First-principles data

a Si vacancy near the interface of SiO2 on Si0.75Ge0.25(001) strained to Si, 0.6 Å into the Si0.75Ge0.25 from interface 2, at a site bonded to 2 O + 2 Si by DFT-HSE06 (remark: one site in one model; a metastable level; includes a wider rearrangement of the stack; not converged with the cell's size; this method missed its lab check) => thermodynamic charge transition level ε(-1/-2) referenced to the Si0.75Ge0.25 valence band maximum 0.76 eV, thermodynamic transition level (-1/-2), energy below the conduction band edge of Si0.75Ge0.25 0.16 eV, ε(-1/-2) − E_VBM, a-SiO2 5.14 eV, (-1/-2) charge transition level below the CBM of amorphous SiO2 2.33 eV
a Ge vacancy near the interface of pseudomorphic Si0.75Ge0.25 on Si(001), 0.7 Å into the Si0.75Ge0.25 from interface 1, at a site bonded to 4 Si by DFT-r2SCAN (remark: one site in one model; one charge is only metastable; a nearby site is lower; a lower state of another sort isn't counted; the same calculation in HSE06 missed its lab check) => thermodynamic charge transition level ε(+2/+1) referenced to the Si0.75Ge0.25 valence band maximum -0.25 eV, thermodynamic charge transition level ε(+1/0) referenced to the Si0.75Ge0.25 valence band maximum -0.22 eV
oxygen monovacancy in the near-interface region of HfO2/SiO2 on (001) Si0.75Ge0.25 under Si-matched in-plane strain, 0.1 Å deep in amorphous SiO2, taking interface 1, its contact with the top (001) face of Si0.75Ge0.25, as the origin by HISS (remark: one site in one model; one charge is only metastable; the same calculation in HSE06 missed its lab check) => thermodynamic charge transition level ε(0/-1) referenced to the Si0.75Ge0.25 valence band maximum 3.16 eV, thermodynamic charge transition level ε(0/-2) referenced to the Si0.75Ge0.25 valence band maximum 2.37 eV, thermodynamic charge transition level ε(-1/-2) referenced to the Si0.75Ge0.25 valence band maximum 1.58 eV